amorphous InGaZnO4 quenched at 270 K/ps, O vacancy holding one H (charge 0; as H on metal; the missing O was bonded to 1 In, 1 Ga and 2 Zn; nearest metals Ga at 1.8 Å, Zn at 2.1 Å, In at 2.4 Å, Zn at 2.6 Å and Ga at 2.6 Å)
functional: HSE06
remark: not checked against measurements; a learned potential made the glass
excess energy over the mean of the next higher and next lower charge states (positive means never the ground state): 0.83 eV

reaction Ru(MeCp)2(g) + 12 NH3(g) → Ru(s) + 12 HCN(g) + 19 H2(g)
functional: ωB97M-V with measured sublimation enthalpies
remark: this method missed its lab check
enthalpy of reaction at 298 K: 21.88 eV

bare Rh(111) surface, C atom (in CH3Cl2Si; bonded to 3 H and Si) of reacted SiMeCl3 (split into CH3Cl2Si (on Rh) and Cl (on Rh)), adsorption density 1.01 nm⁻²
functional: r²SCAN ΔSCF on r²SCAN+rVV10 geometries
remark: not checked against measurements; other products may be lower
core-level C 1s binding-energy shift (relative to C bonded to 3 H and Si in gaseous SiMeCl3, after adding the adsorbate-free surface's work function): -1.73 eV
initial-state part of the C 1s shift (relative to C bonded to 3 H and Si in gaseous SiMeCl3, after adding the adsorbate-free surface's work function): 0.26 eV
final-state (screening) part of the C 1s shift (relative to C bonded to 3 H and Si in gaseous SiMeCl3, after adding the adsorbate-free surface's work function): -1.99 eV

amorphous In-Ga oxide (In:Ga = 3:1), In atom (bonded to 6 O; 3.98 Å from the defect) at an O vacancy (charge 0; the missing O was bonded to 3 In and 1 Ga; nearest metals In at 1.9 Å, In at 2.2 Å, In at 2.5 Å, Ga at 3.1 Å and Ga at 3.5 Å)
functional: r2SCAN
remark: not checked against measurements; a learned potential made the glass; it may ionize in a larger cell; includes a lasting rearrangement of the glass; with the core hole its sign may differ
In 1s XPS binding energy shift (initial-state approximation) referenced to the mean of all In sites in the defect-free film: -0.46 eV
initial-state indium 1s core-electron binding energy minus that of the same atom without the defect: -0.27 eV

gas-phase reaction SiF3(OPh) → SiF3 + OPh
functional: PBE0-D3(BJ)
Si-O internuclear distance to the outgoing ligand in the undissociated reactant: 1.603 Å
total bond order to the leaving ligand (Wiberg-Mayer analysis): 0.80
k_rel (relaxed force constant) of the bond undergoing dissociation: 538 N/m
Σq_Bader over the atoms of the leaving ligand, reactant state: -0.80 e
electronic dissociation energy to unrelaxed fragments: 469 kJ mol⁻¹

amorphous SiO2 with 4.1 OH/nm², reaction [C4H10O3P]* + Ru(chd)(CO)3 → [C4H10O3P]Ru(chd)(CO)2* + CO (Ru(chd)(CO)3 = tricarbonyl(1,3-cyclohexadiene)ruthenium) at a full inhibitor layer of butylphosphonic acid (bound by BuPO3H2 + OH* → PC4H10O3* + H2O; 3.4 per nm²), A = 1.45 nm², P = 10 Pa
functional: transition-state theory on optB88-vdW//r²SCAN+rVV10
remark: not checked against measurements; from a constrained structure, not a true saddle; one patch of a glass that a learned potential made; the slab has a lower form; with estimated vibrations
log10 of the net rate per site in s⁻¹ at 150 °C, ignoring competing reactions: -10.4
log10 of the net rate per site in s⁻¹ at 250 °C, ignoring competing reactions: -8.5
log10 of the net rate per site in s⁻¹ at 350 °C, ignoring competing reactions: -7.1

β-Si3N4(0001) with 6.0 × 10¹⁴ cm⁻² OH and 6.0 × 10¹⁴ cm⁻² NH, reaction O-H* + Ru(tmm)(CO)3 → O-Ru(CO)3(tmm·H)* (Ru(tmm)(CO)3 = tricarbonyl(trimethylenemethane)ruthenium), A = 1.50 nm², P = 10 Pa
functional: transition-state theory on rev-vdW-DF2//r²SCAN+rVV10
remark: this method missed its lab check on sticking probabilities; a lower path may exist; the product can fall back, so it assumes a further step that takes 1 s; the slab has a lower form
log10 of the net rate per site in s⁻¹ at 150 °C, ignoring competing reactions: -10.9
log10 of the net rate per site in s⁻¹ at 250 °C, ignoring competing reactions: -11.2
log10 of the net rate per site in s⁻¹ at 350 °C, ignoring competing reactions: -11.7
log10 of the net rate per site in s⁻¹ at 450 °C, ignoring competing reactions: -12.0

the gas-phase dissociative ionization e⁻ + MoCp2H2 → MoCp2H⁺ + H + 2 e⁻
functional: B2GP-PLYP-D3(BJ)//ωB97X-D3(BJ)
remark: not checked against measurements
thermochemical threshold at 0 K: 8.97 eV

otherwise hydrogen-covered germanium (001)-(2×1) surface with a silicon top layer, reaction Cl* + H* → HCl(g) (recombinative desorption) at neighbouring atoms of two dimers in one row (Si-Cl and Si-H), surface supercell of 2.56 nm²
functional: HSE06-D3(BJ)//r²SCAN+rVV10 with a ωB97M-V cluster correction
remark: r2SCAN+rVV10 missed its lab check on barriers; a state with two lone dangling bonds may have a lower, spin-polarized form; the saddle may be that of another motion
activation energy E_a: 3.18 eV
E_b,rev referenced to the adsorbed products: -0.01 eV

Pca21-phase Hf0.5Zr0.5O2 with silicon on 3.12% of its cation sites and charge-uncompensated vacancies on 1.56% of its O sites, at zero stress, single quasirandom Zr16Hf15SiO63 supercell without domain walls, tensor axes: 1 long axis, 3 along P (P = 0 in fluorite)
functional: r²SCAN+rVV10
remark: not checked against measurements
piezoelectric charge constant d33: -1.7 pm/V
piezoelectric charge constant d31: -2.7 pm/V
piezoelectric charge constant d32: -2.8 pm/V
piezoelectric charge constant d15: -2.4 pm/V
piezoelectric charge constant d24: 7.9 pm/V
effective thin-film piezoelectric constant d33,f, clamped in plane, along c: -3.37 pm/V

Si(100)-(2×1) with one Cl on each dimer atom and adsorbed CHF3, associative (non-dissociative) adsorption at 0.85 nm⁻²
functional: r²SCAN+rVV10
minimum nonbonded H(ads)···Cl(surf) distance: 2.97 Å
largest C-F bond length change upon adsorption: 0.002 Å
largest C-H bond length change upon adsorption: 0.000 Å

wurtzite Zn0.67Mg0.33O doped with 8.33% Sr on the cation sites, zero external stress, random alloy modelled by one Zn28Mg16Sr4O48 SQS
functional: PBEsol
remark: not checked against measurements
a: 3.308 Å
c-axis lattice parameter: 5.214 Å